DFT results

According to r²SCAN, Sr2Cu3O4Cl2 in I4/mmm, #139 has a rms displacement at 298 K (Cl, c) of 0.132 Å and a rms displacement at 298 K (Cl, perpendicular to c) of 0.118 Å.

At the r²SCAN level, platinum diphosphide in Pnnm, #58 shows a rms displacement at 298 K (Pt, a) of 0.049 Å, a rms displacement at 298 K (Pt, b) of 0.047 Å, a rms displacement at 298 K (Pt, c) of 0.050 Å, a rms displacement at 298 K (P, a) of 0.057 Å, a rms displacement at 298 K (P, b) of 0.055 Å and a rms displacement at 298 K (P, c) of 0.058 Å.

At the r2SCAN+U level, potassium tetrafluoromanganate(III) in P21/c, #14 shows a rms displacement at 298 K (F, a) of 0.128 Å, a rms displacement at 298 K (F, b) of 0.138 Å and a rms displacement at 298 K (F, c) of 0.134 Å.

According to r2SCAN+U, rutile manganese difluoride in P42/mnm, #136 has a rms displacement at 298 K (Mn, c) of 0.083 Å, a rms displacement at 298 K (Mn, perpendicular to c) of 0.101 Å, a rms displacement at 298 K (F, c) of 0.104 Å and a rms displacement at 298 K (F, perpendicular to c) of 0.132 Å.

According to r²SCAN, potassium indium diphosphate in P21/c, #14 has a rms displacement at 298 K (P, a) of 0.086 Å, a rms displacement at 298 K (P, b) of 0.083 Å, a rms displacement at 298 K (P, c) of 0.087 Å, a rms displacement at 298 K (O, a) of 0.117 Å, a rms displacement at 298 K (O, b) of 0.124 Å and a rms displacement at 298 K (O, c) of 0.128 Å.

According to r²SCAN, SrCuSF in P4/nmm, #129 has a rms displacement at 298 K (Sr, c) of 0.090 Å, a rms displacement at 298 K (Sr, perpendicular to c) of 0.086 Å, a rms displacement at 298 K (Cu, c) of 0.129 Å, a rms displacement at 298 K (Cu, perpendicular to c) of 0.149 Å, a rms displacement at 298 K (S, c) of 0.098 Å and a rms displacement at 298 K (S, perpendicular to c) of 0.092 Å.

According to r²SCAN, ScGaAl2S6 in C2/c, #15 has a rms displacement at 298 K (Sc, a) of 0.115 Å, a rms displacement at 298 K (Sc, b) of 0.092 Å, a rms displacement at 298 K (Sc, c) of 0.089 Å, a rms displacement at 298 K (Ga, a) of 0.149 Å, a rms displacement at 298 K (Ga, b) of 0.142 Å and a rms displacement at 298 K (Ga, c) of 0.105 Å.

According to r²SCAN, Ti4GeC3 in P63/mmc has a rms displacement at 298 K (Ti, c) of 0.052 Å, a rms displacement at 298 K (Ti, perpendicular to c) of 0.052 Å, a rms displacement at 298 K (Ge, c) of 0.054 Å, a rms displacement at 298 K (Ge, perpendicular to c) of 0.095 Å, a rms displacement at 298 K (C, c) of 0.061 Å and a rms displacement at 298 K (C, perpendicular to c) of 0.058 Å.

At the r²SCAN level, Y2Cr2C3 in C2/m, #12 shows a rms displacement at 298 K (Y, a) of 0.072 Å, a rms displacement at 298 K (Y, b) of 0.066 Å, a rms displacement at 298 K (Y, c) of 0.062 Å, a rms displacement at 298 K (Cr, a) of 0.054 Å, a rms displacement at 298 K (Cr, b) of 0.065 Å and a rms displacement at 298 K (Cr, c) of 0.061 Å.

At the r²SCAN level, Ca3Sc2(SeO3)6 in R-3c, #167 shows a rms displacement at 298 K (O, c) of 0.127 Å and a rms displacement at 298 K (O, perpendicular to c) of 0.101 Å.

According to r²SCAN, LiErSe2 in R-3m, #166 has a rms displacement at 298 K (Li, c) of 0.184 Å, a rms displacement at 298 K (Li, perpendicular to c) of 0.203 Å, a rms displacement at 298 K (Er, c) of 0.106 Å, a rms displacement at 298 K (Er, perpendicular to c) of 0.085 Å, a rms displacement at 298 K (Se, c) of 0.094 Å and a rms displacement at 298 K (Se, perpendicular to c) of 0.092 Å.

At the r²SCAN level, NiSi2 in Cmce shows a rms displacement at 298 K (Ni, a) of 0.062 Å, a rms displacement at 298 K (Ni, b) of 0.071 Å, a rms displacement at 298 K (Ni, c) of 0.071 Å, a rms displacement at 298 K (Si, a) of 0.072 Å, a rms displacement at 298 K (Si, b) of 0.071 Å and a rms displacement at 298 K (Si, c) of 0.070 Å.

According to r²SCAN, BiRuSe in P21/c, #14 has a rms displacement at 298 K (Bi, a) of 0.067 Å, a rms displacement at 298 K (Bi, b) of 0.065 Å, a rms displacement at 298 K (Bi, c) of 0.067 Å, a rms displacement at 298 K (Ru, a) of 0.058 Å, a rms displacement at 298 K (Ru, b) of 0.058 Å and a rms displacement at 298 K (Ru, c) of 0.058 Å.

According to r²SCAN, YRh2B2C in I4/mmm, #139 has a rms displacement at 298 K (Y, c) of 0.094 Å, a rms displacement at 298 K (Y, perpendicular to c) of 0.085 Å, a rms displacement at 298 K (Rh, c) of 0.074 Å, a rms displacement at 298 K (Rh, perpendicular to c) of 0.061 Å, a rms displacement at 298 K (B, c) of 0.074 Å and a rms displacement at 298 K (B, perpendicular to c) of 0.082 Å.

At the r²SCAN level, MgRh2SnO6 in R3 shows a rms displacement at 298 K (Mg, c) of 0.072 Å, a rms displacement at 298 K (Mg, perpendicular to c) of 0.068 Å, a rms displacement at 298 K (Rh, c) of 0.052 Å, a rms displacement at 298 K (Rh, perpendicular to c) of 0.050 Å, a rms displacement at 298 K (Sn, c) of 0.059 Å and a rms displacement at 298 K (Sn, perpendicular to c) of 0.054 Å.

At the r²SCAN level, Na2B2S5 in Pnma, #62 shows a rms displacement at 298 K (Na, a) of 0.206 Å, a rms displacement at 298 K (Na, b) of 0.181 Å, a rms displacement at 298 K (Na, c) of 0.247 Å, a rms displacement at 298 K (B, a) of 0.144 Å, a rms displacement at 298 K (B, b) of 0.164 Å and a rms displacement at 298 K (B, c) of 0.148 Å.

According to r²SCAN, Ba3LaInO6 in R-3c, #167 has a rms displacement at 298 K (O, c) of 0.091 Å and a rms displacement at 298 K (O, perpendicular to c) of 0.103 Å.

At the r²SCAN level, sodium orthothioborate in C2/c, #15 shows a rms displacement at 298 K (Na, a) of 0.258 Å, a rms displacement at 298 K (Na, b) of 0.200 Å, a rms displacement at 298 K (Na, c) of 0.299 Å, a rms displacement at 298 K (B, a) of 0.119 Å, a rms displacement at 298 K (B, b) of 0.118 Å and a rms displacement at 298 K (B, c) of 0.123 Å.

According to r²SCAN, BaZn2O3 in Immm, #71 has a rms displacement at 298 K (Ba, a) of 0.080 Å, a rms displacement at 298 K (Ba, b) of 0.092 Å, a rms displacement at 298 K (Ba, c) of 0.089 Å, a rms displacement at 298 K (Zn, a) of 0.080 Å, a rms displacement at 298 K (Zn, b) of 0.086 Å and a rms displacement at 298 K (Zn, c) of 0.071 Å.

According to r²SCAN, sodium metaborate in R-3c, #167 has a rms displacement at 298 K (Na, c) of 0.126 Å, a rms displacement at 298 K (Na, perpendicular to c) of 0.124 Å, a rms displacement at 298 K (B, c) of 0.112 Å, a rms displacement at 298 K (B, perpendicular to c) of 0.091 Å, a rms displacement at 298 K (O, c) of 0.144 Å and a rms displacement at 298 K (O, perpendicular to c) of 0.100 Å.

According to r2SCAN+rVV10, Cs3Tb2Br9 in R-3c has a rms displacement at 298 K (Cs, c) of 0.190 Å, a rms displacement at 298 K (Cs, perpendicular to c) of 0.184 Å, a rms displacement at 298 K (Tb, c) of 0.146 Å, a rms displacement at 298 K (Tb, perpendicular to c) of 0.132 Å, a rms displacement at 298 K (Br, c) of 0.177 Å and a rms displacement at 298 K (Br, perpendicular to c) of 0.173 Å.

At the r²SCAN level, Cu4FeGe2S7 in C2, #5 shows a rms displacement at 298 K (Cu, a) of 0.120 Å, a rms displacement at 298 K (Cu, b) of 0.119 Å, a rms displacement at 298 K (Cu, c) of 0.118 Å, a rms displacement at 298 K (Fe, a) of 0.103 Å, a rms displacement at 298 K (Fe, b) of 0.095 Å and a rms displacement at 298 K (Fe, c) of 0.096 Å.

At the r2SCAN+rVV10 level, K2AgCaBr5 in Cmc21, #36 shows a rms displacement at 298 K (K, a) of 0.163 Å, a rms displacement at 298 K (K, b) of 0.168 Å, a rms displacement at 298 K (K, c) of 0.206 Å, a rms displacement at 298 K (Ag, a) of 0.237 Å, a rms displacement at 298 K (Ag, b) of 0.351 Å and a rms displacement at 298 K (Ag, c) of 0.237 Å.

At the r²SCAN level, SrCa2S3 in P-3m1 shows a rms displacement at 298 K (Sr, c) of 0.089 Å, a rms displacement at 298 K (Sr, perpendicular to c) of 0.087 Å, a rms displacement at 298 K (Ca, c) of 0.090 Å, a rms displacement at 298 K (Ca, perpendicular to c) of 0.092 Å, a rms displacement at 298 K (S, c) of 0.088 Å and a rms displacement at 298 K (S, perpendicular to c) of 0.089 Å.

According to r²SCAN, MgAuO2 in Cmmm, #65 has a rms displacement at 298 K (Mg, a) of 0.080 Å, a rms displacement at 298 K (Mg, b) of 0.083 Å, a rms displacement at 298 K (Mg, c) of 0.085 Å, a rms displacement at 298 K (Au, a) of 0.064 Å, a rms displacement at 298 K (Au, b) of 0.062 Å and a rms displacement at 298 K (Au, c) of 0.073 Å.

At the r²SCAN level, strontium metaniobate in C2/m, #12 shows a rms displacement at 298 K (Sr, a) of 0.122 Å, a rms displacement at 298 K (Sr, b) of 0.080 Å, a rms displacement at 298 K (Sr, c) of 0.086 Å, a rms displacement at 298 K (Nb, a) of 0.068 Å, a rms displacement at 298 K (Nb, b) of 0.061 Å and a rms displacement at 298 K (Nb, c) of 0.072 Å.

At the r2SCAN+U level, ZnNiFeF6 in P42nm, #102 shows a rms displacement at 298 K (Zn, c) of 0.077 Å, a rms displacement at 298 K (Zn, perpendicular to c) of 0.086 Å, a rms displacement at 298 K (Ni, c) of 0.073 Å, a rms displacement at 298 K (Ni, perpendicular to c) of 0.079 Å, a rms displacement at 298 K (Fe, c) of 0.075 Å and a rms displacement at 298 K (Fe, perpendicular to c) of 0.083 Å.

At the r²SCAN level, Ba2Zn2AsPO in Cm, #8 shows a rms displacement at 298 K (Ba, a) of 0.096 Å, a rms displacement at 298 K (Ba, b) of 0.102 Å, a rms displacement at 298 K (Ba, c) of 0.101 Å, a rms displacement at 298 K (Zn, a) of 0.096 Å, a rms displacement at 298 K (Zn, b) of 0.093 Å and a rms displacement at 298 K (Zn, c) of 0.110 Å.

According to r2SCAN+rVV10, Rb2Al2Sb3 in C2/m has a rms displacement at 298 K (Sb, a) of 0.114 Å, a rms displacement at 298 K (Sb, b) of 0.161 Å and a rms displacement at 298 K (Sb, c) of 0.114 Å.

According to r²SCAN, Cu2F5 in C2/c, #15 has a rms displacement at 298 K (Cu, a) of 0.082 Å, a rms displacement at 298 K (Cu, b) of 0.076 Å, a rms displacement at 298 K (Cu, c) of 0.071 Å, a rms displacement at 298 K (F, a) of 0.111 Å, a rms displacement at 298 K (F, b) of 0.098 Å and a rms displacement at 298 K (F, c) of 0.097 Å.

At the r2SCAN+rVV10 level, Ag2BeSnSe4 in I-4, #82 shows a rms displacement at 298 K (Se, c) of 0.139 Å and a rms displacement at 298 K (Se, perpendicular to c) of 0.122 Å.

At the r²SCAN level, La2GaN3 in C2/c, #15 shows a rms displacement at 298 K (N, a) of 0.096 Å, a rms displacement at 298 K (N, b) of 0.089 Å and a rms displacement at 298 K (N, c) of 0.082 Å.